Calculated properties

4H-silicon carbide, (V_Si–S_C) defect complex, 4H polytype, charge -1, spin 1/2, on the hexagonal site of C and the quasi-cubic site of Si, about C1 symmetry, nucleus: Si with 4 C at 1.85 to 1.89 Å, 1.85 Å from the atom with the most spin / r²SCAN on HSE06 geometries / local spin population from Voronoi analysis 0.012 electrons
HfO2 (Pca21), Y on Hf's site, charge 0, spin 1/2, about C1 symmetry, nucleus: Y with 7 O at 2.15 to 2.43 Å, part of the defect, 4.67 Å from the atom with the most spin / r²SCAN on HSE06 geometries (remark: a lower, rearranged state exists; the defect's images may have set the spin's place; the electron may be partly the host's own) / local spin population from Voronoi analysis 0.003 electrons
diamond cubic Si (Fd-3m), interstitial Ti, charge 0, spin 1, about C3v symmetry, nucleus: Si with 4 Si at 2.34 to 2.35 Å, 4.52 Å from the atom with the most spin, mean of 6 alike / r²SCAN on HSE06 geometries (remark: the ground state is unsure) / local spin population from Voronoi analysis 0.004 electrons